gaseous Ti(C5Me5)(OMe)2, name: dimethoxo(pentamethylcyclopentadienyl)titanium
functional: ωB97X-D3(BJ)
charge on the Ti atom from Hirshfeld population analysis (HPA): 0.42 e
Hirshfeld charge on the pentamethylcyclopentadienyl ligand: 0.03 e
Hirshfeld charge summed over the atoms of a single methoxo ligand: -0.22 e
spin population (Hirshfeld) of the titanium atom: 0.92
Hirshfeld spin population on the pentamethylcyclopentadienyl ligand: 0.08
Hirshfeld spin population of each OMe group: 0

gaseous TiCp2Cl2⁻, doublet, anion of: dichlorobis(cyclopentadienyl)titanium
functional: ωB97X-D3(BJ)
charge on the Ti atom from Hirshfeld population analysis (HPA): 0.27 e
charge on each cyclopentadienyl moiety by Hirshfeld partitioning: -0.26 e
Hirshfeld (stockholder) charge of each Cl atom: -0.38 e
spin population (Hirshfeld) of the titanium atom: 0.87
Hirshfeld spin population on each cyclopentadienyl ligand: 0.03
per-atom Cl Hirshfeld spin population: 0.04

gaseous Ti(SH)4⁻, doublet, anion of: tetrakis(sulfanyl)titanium
functional: ωB97X-D3(BJ)
charge on the Ti atom from Hirshfeld population analysis (HPA): 0.19 e
charge per SH group (Hirshfeld): -0.30 e
spin population (Hirshfeld) of the titanium atom: 0.90
Hirshfeld spin population on each sulfanyl ligand: 0.02

gaseous TiF4(SMe2)⁺, doublet, in loosely held pieces, cation of: (dimethyl sulfide)tetrafluorotitanium
functional: ωB97X-D3(BJ)
charge on the Ti atom from Hirshfeld population analysis (HPA): 0.86 e
lowest Hirshfeld (stockholder) charge at any one fluorine centre: -0.23 e
most positive F net atomic charge by Hirshfeld partitioning: -0.19 e
spin population (Hirshfeld) of the titanium atom: 0.00
least positive Hirshfeld spin population of any fluorine atom: 0.00
max. Hirshfeld spin on any one F atom: 0.02

gaseous Ti(MeCp)Cl3⁺, doublet, cation of: trichloro(methylcyclopentadienyl)titanium
functional: ωB97X-D3(BJ)
charge on the Ti atom from Hirshfeld population analysis (HPA): 0.40 e
Hirshfeld partial charge of the methylcyclopentadienyl (MeCp) ligand: 0.75 e
lowest Hirshfeld (stockholder) charge at any one chlorine centre: -0.06 e
most positive Cl net atomic charge by Hirshfeld partitioning: -0.02 e
spin population (Hirshfeld) of the titanium atom: 0.07
methylcyclopentadienyl Hirshfeld spin population: 0.79

gaseous Ti(NMe2)2, name: bis(dimethylamido)titanium
functional: ωB97X-D3(BJ)
charge on the Ti atom from Hirshfeld population analysis (HPA): 0.33 e
Hirshfeld charge per dimethylamido ligand: -0.17 e
spin population (Hirshfeld) of the titanium atom: 1.90
net Hirshfeld spin per N(CH3)2 fragment: 0.05

gaseous Ti(OEt)4, name: tetraethoxotitanium
functional: ωB97X-D3(BJ)
charge on the Ti atom from Hirshfeld population analysis (HPA): 0.62 e
least positive Hirshfeld charge on one ethoxo ligand: -0.16 e
most positive Hirshfeld charge on one ethoxo ligand: -0.15 e

gaseous Ti(NHMe)(OMe)3, name: trimethoxo(methylamido)titanium
functional: ωB97X-D3(BJ)
charge on the Ti atom from Hirshfeld population analysis (HPA): 0.63 e
Hirshfeld charge on the methylamido ligand: -0.10 e
lowest Hirshfeld charge on a single methoxo ligand: -0.18 e
maximum Hirshfeld charge among the OMe ligands: -0.17 e

gaseous Ti(NH2)2(NMe2)2⁻, doublet, anion of: diamidobis(dimethylamido)titanium
functional: ωB97X-D3(BJ)
charge on the Ti atom from Hirshfeld population analysis (HPA): 0.39 e
Hirshfeld charge on each NH2 ligand: -0.32 e
Hirshfeld charge per dimethylamido ligand: -0.38 e
spin population (Hirshfeld) of the titanium atom: 0.89
Hirshfeld spin on each NH2 group: 0.03
net Hirshfeld spin per N(CH3)2 fragment: 0.03

gaseous TiMeCl3⁻, doublet, anion of: trichloro(methyl)titanium
functional: ωB97X-D3(BJ)
charge on the Ti atom from Hirshfeld population analysis (HPA): 0.28 e
Hirshfeld charge on the CH₃ ligand: -0.27 e
Hirshfeld (stockholder) charge of each Cl atom: -0.34 e
spin population (Hirshfeld) of the titanium atom: 0.91
integrated Hirshfeld spin density on the methyl group: 0.01
per-atom Cl Hirshfeld spin population: 0.03

gaseous TiO, name: titanium monoxide
functional: ωB97X-D3(BJ)
charge on the Ti atom from Hirshfeld population analysis (HPA): 0.45 e
charge on the O atom from Hirshfeld population analysis (HPA): -0.45 e
spin population (Hirshfeld) of the titanium atom: 2.06
spin population (Hirshfeld) of the oxygen atom: -0.06

gaseous TiCl2Br, name: bromodichlorotitanium
functional: ωB97X-D3(BJ)
charge on the Ti atom from Hirshfeld population analysis (HPA): 0.46 e
Hirshfeld (stockholder) charge of each Cl atom: -0.16 e
charge on the Br atom from Hirshfeld population analysis (HPA): -0.14 e
spin population (Hirshfeld) of the titanium atom: 1.00
per-atom Cl Hirshfeld spin population: 0.00
spin population (Hirshfeld) of the bromine atom: 0.00

gaseous TiMeF3⁻, doublet, anion of: trifluoro(methyl)titanium
functional: ωB97X-D3(BJ)
charge on the Ti atom from Hirshfeld population analysis (HPA): 0.42 e
Hirshfeld charge on the CH₃ ligand: -0.34 e
lowest Hirshfeld (stockholder) charge at any one fluorine centre: -0.37 e
most positive F net atomic charge by Hirshfeld partitioning: -0.35 e
spin population (Hirshfeld) of the titanium atom: 0.91
integrated Hirshfeld spin density on the methyl group: 0.02

gaseous TiH2F⁻, triplet, anion of: fluorodihydridotitanium
functional: ωB97X-D3(BJ)
charge on the Ti atom from Hirshfeld population analysis (HPA): -0.05 e
Hirshfeld (stockholder) charge of each H atom: -0.29 e
charge on the F atom from Hirshfeld population analysis (HPA): -0.38 e
spin population (Hirshfeld) of the titanium atom: 1.95
per-atom H Hirshfeld spin population: 0.02
spin population (Hirshfeld) of the fluorine atom: 0.01

gaseous Ti(vinyl)4⁻, doublet, anion of: tetravinyltitanium
functional: ωB97X-D3(BJ)
charge on the Ti atom from Hirshfeld population analysis (HPA): 0.43 e
Hirshfeld charge on each vinyl ligand: -0.36 e
spin population (Hirshfeld) of the titanium atom: 0.83
Hirshfeld spin population on each vinyl ligand: 0.04

gaseous Ti(NH2)2(NMe2)⁻, singlet, anion of: diamido(dimethylamido)titanium
functional: ωB97X-D3(BJ)
remark: a ground state's spin is unsure; the ion is at best metastable
charge on the Ti atom from Hirshfeld population analysis (HPA): 0.10 e
Hirshfeld charge on each NH2 ligand: -0.35 e
Hirshfeld charge on the NMe2 ligand: -0.41 e